DFT results

compound	space group	case	functional	remark	result
B4C	Cm	nickel interstitial	HSE06	a lower state may be missing; a charge may not be stable; this method missed its lab check	highest stable charge 2 e; lowest stable charge -2 e
non-crystalline SnO2	-	reaction Sn-O + HF → Sn-F + H-O of one molecule with one Sn-O bond, representative scissile bond of 2.02 Å, attacked Sn center 6-fold coordinated by O, departing O 3-fold by Sn, angled 123° and 139° from that bond	PBE0-D3(BJ) on r2SCAN+rVV10 geometries	the same calculation in r2SCAN+rVV10 missed its lab check on reaction energies; a learned potential made the glass; other bonds change too; the search is unsure in glasses with a metal; the molecule splits at another bond first; the attacked bond doesn't fully break	reaction energy (from the free gas and the empty glass, negative if favourable) -0.03 eV
amorphous Al2O3 with 7.2 F per nm²	-	MoO2Cl2 adsorbed on a full inhibitor layer of aniline (bound by aniline → aniline*; 0.9 per nm²), 1.11 nm² cell	transition-state theory on ωB97M-V//r2SCAN+rVV10	not checked against measurements; one patch of a glass that a learned potential made; the slab has a lower form; with estimated vibrations	Arrhenius activation energy of molecular desorption (400 °C) 0.88 eV; log10 of the rate constant of molecular desorption in s⁻¹ (250 °C) 8.7; log10 of the rate constant of molecular desorption in s⁻¹ (400 °C) 10.6; log10 of the rate constant of molecular desorption in s⁻¹ (550 °C) 11.8
gas-phase ion-pair formation e⁻ + TaCl3(NEtMe) → TaCl3⁻ + NEtMe⁺ (rearranged) + e⁻	-	-	ωB97M-V//ωB97X-D3(BJ)	not checked against measurements; a ground state's spin is unsure	thermochemical threshold energy at 0 K 7.65 eV
decomposition of adsorbed SiH(CH3)2 to adsorbed SiHCH3 and adsorbed CH3 on the W(110) surface	-	-	harmonic transition-state theory on rev-vdW-DF2	this method missed its lab check on barriers	log10 of the forward rate constant in s⁻¹ (200 °C) 9.9; log10 of the forward rate constant in s⁻¹ (300 °C) 10.4; log10 of the forward rate constant in s⁻¹ (400 °C) 10.8; log10 of the backward rate constant in s⁻¹ (300 °C, per site at unit coverages) 2.9
solution-phase oxidation by HO2⁻ of the Ge–Si linkage in Ge(SiH3)(OH)2–SiH3 (a cluster mimicking SiGe, with water as solvent)	-	1 M etchant solution, multistep oxidation mechanism, no additional H₂O modeled explicitly	ωB97M-V/SMD//B3LYP-D4	this method missed its lab check; the change with temperature is unreliable; with so few waters the separated reactants lie too high, so the etchant seems too reactive; ωB97M-V's barriers for Ge and SiGe are far above those from measured etch rates	Gibbs energy barrier at 80 °C (largest rise from the reactants or any minimum reached first) 36.0 kJ/mol; log10 of the Eyring rate per bond in s⁻¹ (80 °C, 1 mol/L of etchant) 7.5
gaseous diethoxy(methyl)silane (SiHMe(OEt)2)	-	C atom (bonded to 3 H and Si), one molecule in free space	PBEsol ΔSCF on r2SCAN+rVV10 geometries	-	core-level C 1s binding energy (from the vacuum level, calibrated to one measured line) 290.08 eV; core-level C 1s binding-energy shift (relative to C bonded to 4 H in gaseous CH4) -0.76 eV
monoclinic HfO2	P21/c	N on O's site, charge -1, at a 4-fold site of O, C1 symmetry, atom: the defect's N, with 4 Hf and 2 O as neighbours	r²SCAN	-	on-site force constant (stiffest axis, with all other atoms held) 23.6 eV/Å²; on-site force constant (middle axis, with all other atoms held) 18.1 eV/Å²; on-site force constant (softest axis, with all other atoms held) 15.7 eV/Å²
amorphous phase of In-Ga-Zn-O with 1:4:1 cation stoichiometry	-	O atom (bonded to 1 In and 2 Ga; 3.29 Å from the defect) at an O vacancy holding one H (charge -1; as H on metal; the missing O was bonded to 1 In and 2 Ga; nearest metals Ga at 1.7 Å, In at 1.8 Å, Ga at 2.3 Å, Ga at 3.2 Å and Ga at 3.3 Å)	r²SCAN	not checked against measurements; a learned potential made the glass; metals trap two of the electrons, and in HSE06 such forms are almost never as stable as charge +1; without the cell's charged background, about 0.2 eV higher per unit of positive charge; with the core hole its sign may differ	initial-state O 1s binding-energy shift (relative to its element's mean in the defect-free film) -0.20 eV; initial-state O 1s binding-energy shift (relative to the same atom without the defect) -0.19 eV
Rh(CH3)F5 adsorbate on the Al/Rh-terminated RhAl(110) facet	-	-	rev-vdW-DF2	some starts fell apart, so it may be short-lived	shortest bond from adsorbate F to surface Al 1.73 Å; shortest bond from adsorbate F to surface Rh 2.20 Å; Rh-C bond length within the adsorbate 2.01 Å; longest Rh-F bond length within the adsorbate 2.38 Å
baddeleyite (ZrO2)	-	substitutional aluminum on the zirconium site, charge +1, spin 1, about C1 symmetry, nucleus: Al with 6 O at 1.85 to 2.10 Å, part of the defect, 2.1 Å from the atom with the most spin	HSE06	a lower, rearranged state exists; the isotropic part lacks core polarization	isotropic ²⁷Al hyperfine coupling a -7.61 MHz; axial ²⁷Al hyperfine coupling b (A∥ = a + 2b) 0.43 MHz
gas-phase formation of SiHCl2OOH and HCl from SiHCl3 and H2O2 by protonolysis	-	-	ωB97M-V//ωB97X-D3(BJ)	this method missed its lab check on activation energies	activation enthalpy at 298 K (from separated reactants, singlet path) 79.4 kJ/mol
hydrogen interstitial defect in amorphous In-Ga-Zn oxide of metal composition In:Ga:Zn = 2:3:1	-	per-site values, averaged	DD-PBE0	a learned potential made the glass; not checked against measurements; in r2SCAN it would probably ionise first at some sites	lowest single-hop barrier (charge -1, H moves among the metals) 0.95 eV
[SnCl2(OH)4]2- + Cl- + H+ = [SnCl3(OH)3]2- + H2O (aqueous)	-	-	r2SCAN-D4/SMD//B3LYP-D4 with 12 explicit outer waters	not checked against measurements, and ωB97M-V/SMD's mean absolute error on binding constants is 1.8 log units	log10 of the equilibrium constant at 25 °C 1.9
F-terminated amorphous SiO2 (4.1 F nm⁻²)	-	C atom (in C4H8O; bonded to 2 H and 2 C; one of 2 alike) of reacted butanal (inserted into a surface Si-O bond), coverage 0.69 × 10¹⁴ cm⁻²	PBEsol ΔSCF on r2SCAN+rVV10 geometries	its lab check passed, but had no case like this; one small patch, and a learned potential made the glass; the surface is metastable, as it has a lower form; other products may be lower	core-level C 1s binding energy (from the vacuum level of the adsorbate-free surface, calibrated to one measured line) 290.36 eV
gas-phase reaction Ge(tBu)Cl3 → GeCl3 + tBu	-	-	a collision-limit estimate on CCSD(T)//PBE0-D3(BJ)	not checked against measurements	log10 of an upper bound on the high-pressure rate constant in s⁻¹ (200 °C) -14.7; log10 of an upper bound on the high-pressure rate constant in s⁻¹ (300 °C) -8.5; log10 of an upper bound on the high-pressure rate constant in s⁻¹ (400 °C) -4.2